Computed values

Compound & Case & Theory & Remark & Result \\
\hline
reduced-density amorphous InGaZnO4 (ρ = 5.53 g cm⁻³) & Ga atom (bonded to 4 O; 3.64 Å from the defect) at an O vacancy (charge +2; the missing O was bonded to 2 In and 1 Ga; nearest metals In at 2.2 Å, Ga at 2.3 Å, In at 2.4 Å, In at 3.3 Å and Ga at 3.6 Å) & HSE06 on r²SCAN geometries & such values missed their lab check; a learned potential made the glass & gallium-71 quadrupolar coupling C_Q 18.4 MHz \\
amorphous In-Ga-Zn oxide (In:Ga:Zn = 2:1:1) & Ga atom (bonded to 5 O; 3.13 Å from the defect) at interstitial H (charge -1; as a hydroxyl; nearest metals Ga at 2.4 Å, Ga at 2.7 Å, In at 2.7 Å, Ga at 2.8 Å and Ga at 3.1 Å) & DFT-r2SCAN & such values missed their lab check; a learned potential made the glass; the structure isn't a minimum in HSE06; it may ionize in a larger cell; metals trap two of the electrons, and in HSE06 such forms are almost never as stable as charge +1; the sign means little, as η is near 1 & gallium-71 quadrupolar coupling C_Q -12.9 MHz; asymmetry parameter of the nuclear quadrupole interaction 0.91 \\
Ga-Zn-O in the amorphous phase (Ga:Zn at. ratio 5:1) & Ga atom (bonded to 5 O; 3.58 Å from the defect) at an O vacancy holding one H (charge -1; as H on metal; the missing O was bonded to 3 Ga; nearest metals Ga at 1.6 Å, Ga at 1.8 Å, Ga at 2.1 Å, Ga at 3.4 Å and Ga at 3.4 Å) & HSE06 on r²SCAN geometries & such values missed their lab check; a learned potential made the glass; metals trap two of the electrons, and in HSE06 such forms are almost never as stable as charge +1 & gallium-71 quadrupolar coupling C_Q -14.4 MHz \\
amorphous In-Ga-Zn oxide (In:Ga:Zn = 5:1:3) & Ga atom (bonded to 4 O at 1.82 to 1.89 Å), defect-free, quenched sample 4 & r²SCAN with semicore states & such values missed their lab check; a learned potential made the glass & gallium-71 quadrupolar coupling C_Q -17.4 MHz \\
amorphous 4:2:3 indium-gallium-zinc oxide & Ga atom (bonded to 5 O; 3.96 Å from the defect) at an O vacancy holding one H (charge -1; as H on metal; the missing O was bonded to 3 In; nearest metals In at 1.7 Å, In at 2.1 Å, In at 2.3 Å, Ga at 3.0 Å and Zn at 3.1 Å) & LAK on r²SCAN geometries & such values missed their lab check; a learned potential made the glass; it may ionize in a larger cell; metals trap two of the electrons, and in HSE06 such forms are almost never as stable as charge +1 & gallium-71 quadrupolar coupling C_Q 11.1 MHz \\
amorphous Ga-Zn oxide (Ga:Zn = 2:1) & Ga atom (bonded to 5 O; to 4 O without the defect; 3.88 Å from the defect) at an O vacancy holding two H (charge 0; as two H on metals; the missing O was bonded to 3 Ga; nearest metals Ga at 1.6 Å, Ga at 2.2 Å, Ga at 3.1 Å, Zn at 3.2 Å and Ga at 3.3 Å) & DFT-r2SCAN & such values missed their lab check; a learned potential made the glass & gallium-71 quadrupolar coupling C_Q -10.7 MHz; asymmetry parameter of the nuclear quadrupole interaction 0.68 \\
amorphous Ga2O3 & Ga atom (bonded to 5 O; 3.21 Å from the defect) at interstitial H (charge -1; as a hydroxyl; nearest metals Ga at 2.3 Å, Ga at 2.5 Å, Ga at 2.6 Å, Ga at 2.9 Å and Ga at 3.2 Å) & DFT-r2SCAN & such values missed their lab check; a learned potential made the glass; metals trap two of the electrons, and in HSE06 such forms are almost never as stable as charge +1; includes a lasting rearrangement of the glass & gallium-71 quadrupolar coupling C_Q 21.2 MHz; asymmetry parameter of the nuclear quadrupole interaction 0.64 \\
amorphous 3:1:1 indium-gallium-zinc oxide & Ga atom (with a share of the trapped electrons; neighbours O at 1.86, 1.89 and 1.94 Å; nearest metal In at 2.71 Å; 1.7 Å from the defect) at an O vacancy (charge 0; the missing O was bonded to 3 In and 1 Ga; nearest metals In at 1.7 Å, Ga at 1.7 Å, In at 2.6 Å, In at 2.8 Å and In at 3.5 Å) & LAK on r²SCAN geometries & such values missed their lab check; a learned potential made the glass & gallium-71 quadrupolar coupling C_Q 15.4 MHz; asymmetry parameter of the nuclear quadrupole interaction 0.45 \\
In-Ga-O in the amorphous phase (In:Ga at. ratio 1:1) & Ga atom (bonded to 4 O; 2.75 Å from the defect) at interstitial H (charge +1; as a hydroxyl; nearest metals In at 2.7 Å, In at 2.7 Å, Ga at 2.8 Å, In at 2.8 Å and In at 2.9 Å) & HSE06 on r²SCAN geometries & such values missed their lab check; a learned potential made the glass; includes a lasting rearrangement of the glass & gallium-71 quadrupolar coupling C_Q 15.4 MHz \\
amorphous 1:3:2 indium-gallium-zinc oxide & Ga atom (bonded to 4 O; 3.64 Å from the defect) at interstitial H (charge +1; as a hydroxyl; nearest metals Ga at 2.5 Å, Zn at 2.6 Å, Zn at 2.6 Å, Zn at 2.7 Å and Zn at 2.7 Å) & LAK on r²SCAN geometries & such values missed their lab check; a learned potential made the glass & gallium-71 quadrupolar coupling C_Q 12.5 MHz \\
amorphous In-Ga-Zn oxide (In:Ga:Zn = 4:1:1) & Ga atom (neighbours O at 1.82, 1.82, 1.84 and 1.96 Å; nearest metal Zn at 2.95 Å; 2.44 Å from the defect) at interstitial H (charge +1; as a hydroxyl; nearest metals Ga at 2.4 Å, In at 2.7 Å, In at 2.7 Å, Ga at 2.9 Å and Ga at 3.1 Å) & DFT-r2SCAN & such values missed their lab check; a learned potential made the glass & gallium-71 quadrupolar coupling C_Q 23.6 MHz; asymmetry parameter of the nuclear quadrupole interaction 0.40 \\
amorphous 3:2:1 indium-gallium-zinc oxide & Ga atom (bonded to 5 O; 2.93 Å from the defect) at interstitial H (charge -1; as a hydroxyl; nearest metals Zn at 2.6 Å, Ga at 2.6 Å, In at 2.8 Å, Ga at 2.9 Å and Zn at 3.3 Å) & DFT-r2SCAN & such values missed their lab check; a learned potential made the glass; metals trap two of the electrons, and in HSE06 such forms are almost never as stable as charge +1; includes a lasting rearrangement of the glass & gallium-71 quadrupolar coupling C_Q 24.2 MHz; asymmetry parameter of the nuclear quadrupole interaction 0.83 \\
amorphous 1:2:1 indium-gallium-zinc oxide & Ga atom (bonded to 4 O at 1.80 to 1.85 Å) (the lower in coupling of 2 such), melt-quench model no. 3, without defects & r²SCAN with semicore states & such values missed their lab check; a learned potential made the glass & gallium-71 quadrupolar coupling C_Q -12.6 MHz \\
amorphous In-Ga-Zn oxide (In:Ga:Zn = 1:1:2) & Ga atom (bonded to 4 O; 2.93 Å from the defect) at an O vacancy (charge 0; the missing O was bonded to 1 In, 1 Ga and 2 Zn; nearest metals Zn at 1.6 Å, Zn at 1.7 Å, In at 2.1 Å, Ga at 2.9 Å and Ga at 3.7 Å) & LAK on r²SCAN geometries & such values missed their lab check; a learned potential made the glass; includes a lasting rearrangement of the glass & gallium-71 quadrupolar coupling C_Q 32.0 MHz \\
amorphous 1:1:4 indium-gallium-zinc oxide & Ga atom (bonded to 4 O at 1.81 to 1.84 Å), melt-quench model no. 2, without defects & HSE06 on r²SCAN geometries & such values missed their lab check; a learned potential made the glass & gallium-71 quadrupolar coupling C_Q -11.9 MHz \\
Ga-Zn-O in the amorphous phase (Ga:Zn at. ratio 1:1) & Ga atom (bonded to 4 O; 3.82 Å from the defect) at an O vacancy holding one H (charge -1; as H on metal; the missing O was bonded to 2 Ga and 2 Zn; nearest metals Zn at 1.9 Å, Ga at 2.1 Å, Ga at 2.1 Å, Zn at 2.2 Å and Zn at 3.2 Å) & DFT-r2SCAN & such values missed their lab check; a learned potential made the glass; metals trap two of the electrons, and in HSE06 such forms are almost never as stable as charge +1 & gallium-71 quadrupolar coupling C_Q 6.5 MHz; asymmetry parameter of the nuclear quadrupole interaction 0.70 \\
amorphous 1:3:6 indium-gallium-zinc oxide & Ga atom (bonded to 4 O; 3.88 Å from the defect) at interstitial H (charge -1; as a hydroxyl; nearest metals Zn at 2.3 Å, Zn at 2.4 Å, Ga at 2.4 Å, Zn at 2.7 Å and Zn at 2.9 Å) & LAK on r²SCAN geometries & such values missed their lab check; a learned potential made the glass; metals trap two of the electrons, and in HSE06 such forms are almost never as stable as charge +1 & gallium-71 quadrupolar coupling C_Q -11.8 MHz \\
amorphous In-Ga-Zn oxide (In:Ga:Zn = 2:2:1) & Ga atom (with a share of the trapped electrons; neighbours O at 1.87, 1.89 and 1.90 Å; nearest metal In at 2.57 Å; 3.64 Å from the defect) at interstitial H (charge -1; as a hydroxyl; nearest metals Ga at 2.3 Å, In at 2.7 Å, Ga at 2.9 Å, In at 2.9 Å and Ga at 2.9 Å) & LAK on r²SCAN geometries & such values missed their lab check; a learned potential made the glass; metals trap two of the electrons, and in HSE06 such forms are almost never as stable as charge +1 & gallium-71 quadrupolar coupling C_Q -22.9 MHz; asymmetry parameter of the nuclear quadrupole interaction 0.44 \\
In-Ga-O in the amorphous phase (In:Ga at. ratio 2:1) & Ga atom (bonded to 5 O at 1.82 to 2.19 Å), melt-quench model no. 1, without defects & r²SCAN with semicore states & such values missed their lab check; a learned potential made the glass & gallium-71 quadrupolar coupling C_Q 25.9 MHz \\
amorphous In-Ga-Zn oxide (In:Ga:Zn = 3:1:2) & Ga atom (bonded to 4 O; 3.51 Å from the defect) at interstitial H (charge +1; as a hydroxyl; nearest metals Ga at 2.7 Å, In at 2.8 Å, In at 2.8 Å, In at 2.8 Å and Zn at 2.9 Å) & DFT-r2SCAN & such values missed their lab check; a learned potential made the glass; includes a lasting rearrangement of the glass & gallium-71 quadrupolar coupling C_Q 27.3 MHz; asymmetry parameter of the nuclear quadrupole interaction 0.19 \\
amorphous 2:1:3 indium-gallium-zinc oxide & Ga atom (bonded to 5 O; 3.49 Å from the defect) at interstitial H (charge -1; as H on metal; nearest metals Zn at 1.6 Å, Zn at 1.7 Å, In at 2.9 Å, In at 3.1 Å and Zn at 3.3 Å) & HSE06 on r²SCAN geometries & such values missed their lab check; a learned potential made the glass; usually not the lowest form at this charge & gallium-71 quadrupolar coupling C_Q 15.0 MHz \\
In-Ga-O in the amorphous phase (In:Ga at. ratio 1:2) & Ga atom (with a share of the trapped electrons; neighbours O at 1.89, 1.90 and 1.95 Å; nearest metal In at 2.62 Å; 3.42 Å from the defect) at interstitial H (charge -1; as a hydroxyl; nearest metals Ga at 2.3 Å, Ga at 2.6 Å, Ga at 2.7 Å, In at 2.8 Å and Ga at 3.1 Å) & HSE06 on r²SCAN geometries & such values missed their lab check; a learned potential made the glass; metals trap two of the electrons, and in HSE06 such forms are almost never as stable as charge +1; includes a lasting rearrangement of the glass & gallium-71 quadrupolar coupling C_Q -28.5 MHz; asymmetry parameter of the nuclear quadrupole interaction 0.39 \\
amorphous In-Ga-Zn oxide (In:Ga:Zn = 1:4:1) & Ga atom (with a share of the trapped electrons; neighbours O at 1.86, 1.88 and 1.90 Å; nearest metal Ga at 2.52 Å; 1.61 Å from the defect) at an O vacancy (charge 0; the missing O was bonded to 3 Ga; nearest metals Ga at 1.6 Å, Ga at 1.7 Å, Ga at 2.4 Å, Ga at 2.8 Å and Ga at 3.2 Å) & DFT-r2SCAN & such values missed their lab check; a learned potential made the glass & gallium-71 quadrupolar coupling C_Q 15.8 MHz; asymmetry parameter of the nuclear quadrupole interaction 0.46 \\